Q: What does r²SCAN+rVV10 give for the (001) face of CaLaSb₄ [Cmmm] (outermost layer half a layer of Ca, subsurface 2 Sb)?
A: The surface energy is 0.65 J/m2.

Task: estimate the r²SCAN+U result for the (110) face of BaVAs₂O₈ [P2₁/c] (outermost layer Ba, subsurface O).
Answer: surface energy 0.48 J/m2

Task: estimate the DFT-HSE06 result for the (010) face of β-NaAlO₂ (outermost layer O, subsurface NaAl, from the bulk band edges).
Answer: CBM depth below vacuum 1.72 eV

Q: What does r²SCAN+rVV10 with HSE06 band edges give for interstitial O in leiteite ZnAs₂O₄ (remark: further charges may be stable)?
A: The (0/-2) level relative to the valence band maximum is 3.45 eV and the (0/-2) level's depth below the conduction band minimum is 1.40 eV.

Q: What does DFT-r2SCAN give for the (001) face of ordered ZnTe₀.₂Se₀.₈ [I4̄m2] (outermost layer half a layer of Zn, subsurface Se, Zn, Se, Zn and Te)?
A: The surface energy is 0.57 J/m2.

Task: estimate the r²SCAN with HSE06 band edges result for a missing O atom in TeSO₄ [Ima2] (8c lattice site at (0.07, 0.64, 0.5) in reduced coordinates) (remark: By its imaginary polar vibration the perfect crystal would distort at 0 K, and these numbers are for the undistorted form).
Answer: (+2/+1) level relative to the valence band maximum 1.62 eV, (+2/+1) level's depth below the conduction band minimum 2.73 eV, (+1/0) level relative to the valence band maximum 1.91 eV, (+1/0) level's depth below the conduction band minimum 2.45 eV, (0/-1) level relative to the valence band maximum 2.74 eV and (0/-1) level's depth below the conduction band minimum 1.62 eV

Q: What does DFT-HSE06 give for the (100) face of YCu₇O₁₂ [Im3̄] (outermost layer YCu₃O₄, subsurface 2 O, from the bulk band edges)?
A: The CBM depth below vacuum is 4.63 eV.

Q: What does PBE0 give for a defect pair of a Zr-on-Si substitution and interstitial O in α-quartz SiO₂?
A: The (+2/+1) level relative to the valence band maximum is 1.30 eV, the (+1/0) level relative to the valence band maximum is 1.99 eV, the (0/-1) level relative to the valence band maximum is 4.09 eV and the (-1/-2) level relative to the valence band maximum is 4.65 eV.

Q: What does r²SCAN+rVV10 give for PtTe₂Se₂ [C2/m]?
A: The atomic volume is 27.6 Å3/atom.

Task: estimate the r²SCAN with HSE06 band edges result for a Nb-on-Hf substitution in scheelite-type HfGeO₄.
Answer: full width at half maximum of the emission band at room temperature for hole capture at charge 0 0.63 eV

Q: What does DFT-r2SCAN give for the (112̄0) face of CsNO₃-II (outermost layer 2 O, subsurface O and Cs₃N₂O, from the bulk band edges)?
A: The IP is 6.26 eV.

Task: estimate the DFT-r2SCAN result for the (100) face of ZrFe₄Si₂ [Pnnm] (outermost layer half a layer of Zr, subsurface Fe).
Answer: average surface stress (f_xx + f_yy)/2 (positive in tension) 1.4 N/m

Q: What does DFT-HSE06 give for Si on N's site in Mg2PN3 [Cmc21] (site 8b at 0.14 0.2 0.55)?
A: The (+3/+2) level relative to the valence band maximum is 0.58 eV, the (+3/+2) level's depth below the conduction band minimum is 4.49 eV, the (+2/+1) level relative to the valence band maximum is 1.15 eV, the (+2/+1) level's depth below the conduction band minimum is 3.91 eV, the (+1/0) level relative to the valence band maximum is 1.53 eV and the (+1/0) level's depth below the conduction band minimum is 3.54 eV.

Task: estimate the DFT-HSE06 result for the (310) face of Sr₂LaCu₂GaO₇ [Ima2] (outermost layer Cu, subsurface Ga, from the bulk band edges).
Answer: CBM depth below vacuum 2.53 eV

Q: What does DD-RSH-CAM give for a Ta-on-Ho antisite in HoTaO₄ [C2/c] (remark: 4f levels left out)?
A: The (-1/-2) level relative to the valence band maximum is 6.12 eV, the (-1/-2) level's depth below the conduction band minimum is 0.85 eV, the (-2/-4) level relative to the valence band maximum is 6.40 eV and the (-2/-4) level's depth below the conduction band minimum is 0.57 eV.

Q: What does DFT-r2SCAN give for a dilute Co solute in antiperovskite Mn3CuN [Pm-3m] (remark: it replaces Cu)?
A: The solution energy at the solubility limit is 0.55 eV, the change in volume on solute incorporation is -2.1 Å³ per solute atom and the impurity magnetic moment is 2.0 μB.